{"formula": "V2Mo2Si7Ge", "sg": "Cm", "xc": "r2SCAN", "density of states within about 0.4 eV of the Fermi energy [states/eV per atom]": 0.307, "Voigt–Reuss–Hill shear modulus [GPa]": 159.5, "Young's modulus (Voigt–Reuss–Hill average) [GPa]": 376.4, "ΔE_mix vs. Cmme VMoGe4 and Cmme VMoSi4 [meV atom⁻¹]": 9.997, "Poisson's ratio from the Hill-averaged bulk and shear moduli": 0.180, "polycrystalline longitudinal sound velocity [km/s]": 8.323}